Simulation summary

formula, symmetry, system, theory, a [Å], lattice parameter b [Å], c [Å], ρ_calc [g/cm^3], mean nearest-neighbour (NN) spacing [Å], shortest bond length from Hf to its first coordination sphere [Å]
Hf2ZrSnS8, P2/m, +3.6% biaxial strain in the (001) plane, PBE+D3(BJ), 6.532, 3.753, 11.29, 4.942, 2.577, 2.572